Formula; Space group; Functional; Mean hole mass [mₑ]
NaGe2H2(OH); P-3m1; r2SCAN+rVV10, averaged at 300 K; 0.41